DFT results

FePd2Au (space group P4/mmm) was studied in HSE06, where its average DOS within approximately ±0.2 eV of the Fermi level equals 0.350 states/eV per atom and its spin polarisation near the Fermi level equals -37.25 %.

The (001) face of Ge1 Hf1 V1 (space group No. 129) (film thickness 7.2 Å) was studied in r2SCAN+SOC, where its average DOS within approximately ±0.2 eV of the Fermi level equals 1.394 states/eV per atom.

Within PBEsol, the (112̄0) face of Ge1 Ni1 Sr2 (space group No. 160) (film thickness 4.2 Å) is found to have an average DOS within approximately ±0.2 eV of the Fermi level of 1.124 states/eV per atom.

Within r2SCAN, the (001) surface of IrBi2 (space group C2/m) (11.4 Å film) is found to have an average DOS within approximately ±0.2 eV of the Fermi level of 0.483 states/eV per atom.

Within r2SCAN, Ba1 Ge2 Pd1 (space group No. 166) is found to have an average DOS within approximately ±0.2 eV of the Fermi level of 0.339 states/eV per atom and an average v_F of 5.805 10⁵ m/s.

Within MS-PBEl, the (100) face of Mo4 Ta1 W1 (space group No. 65) (film thickness 8.9 Å) is found to have an average DOS within approximately ±0.2 eV of the Fermi level of 0.731 states/eV per atom.

F1 S1 Sm1 (space group No. 129) was studied in PBEsol+SOC, where its average DOS within approximately ±0.2 eV of the Fermi level equals 2.671 states/eV per atom, its largest on-site spin moment equals 5.074 Bohr magnetons and its maximum absolute m_orb over all atomic sites equals 2.251 Bohr magnetons.

The (112̄0) face of C2 Hf1 N1 Ti2 (space group No. 156) (film thickness 4.7 Å) was studied in HSE06, where its average DOS within approximately ±0.2 eV of the Fermi level equals 0.311 states/eV per atom.

Pd3 S2 (space group No. 155) was studied in LDA, where its average DOS within approximately ±0.2 eV of the Fermi level equals 0.363 states/eV per atom.

Within PBEsol, the (100) surface of V5Ru2Fe (space group I4/mmm) (10.3 Å film) is found to have an average DOS within approximately ±0.2 eV of the Fermi level of 0.993 states/eV per atom.

Within r2SCAN, the (110) face of Al2 Ni1 Ru2 (space group No. 107) (film thickness 6.2 Å) is found to have an average DOS within approximately ±0.2 eV of the Fermi level of 1.001 states/eV per atom.

Within GAM, P4 Sn3 (space group No. 166) is found to have an average DOS within approximately ±0.2 eV of the Fermi level of 0.191 states/eV per atom.

The (100) face of Ce1 Ge3 Ir1 (space group No. 107) (film thickness 4.4 Å) was studied in HSE06, where its average DOS within approximately ±0.2 eV of the Fermi level equals 0.481 states/eV per atom, its spin polarisation near the Fermi level equals 3.70 % and its largest on-site spin moment equals 0.984 Bohr magnetons.

The (110) surface of TiNb3 (space group Fm-3m) (18.4 Å film) was studied in PBEsol (remark: doubtful), where its average DOS within approximately ±0.2 eV of the Fermi level equals 1.678 states/eV per atom.

The (101̄0) face of Ga2 Y3 Zn1 (space group No. 164) (film thickness 12.9 Å) was studied in HSE06, where its average DOS within approximately ±0.2 eV of the Fermi level equals 0.539 states/eV per atom.

The (11-20) surface of ZrMo2SiC4 (space group P3m1) (3.4 Å film) was studied in r2SCAN, where its average DOS within approximately ±0.2 eV of the Fermi level equals 0.591 states/eV per atom.